First-principles data

compound, case, theory, result
double perovskite barium indium niobate, valence-band holes, r2SCAN + spin-orbit coupling, S at carrier concentration 1e+18 cm⁻³ and T = 300 K 748 μV/K; S at carrier concentration 1e+19 cm⁻³ and T = 300 K 550 μV/K; S at carrier concentration 1e+20 cm⁻³ and T = 300 K 354 μV/K; S at carrier concentration 1e+21 cm⁻³ and T = 300 K 166 μV/K
spinel tin nitride, mobile electrons, HSE06 + spin-orbit coupling, S at carrier concentration 1e+18 cm⁻³ and T = 300 K -241 μV/K; S at carrier concentration 1e+19 cm⁻³ and T = 300 K -86 μV/K; S at carrier concentration 1e+20 cm⁻³ and T = 300 K -22 μV/K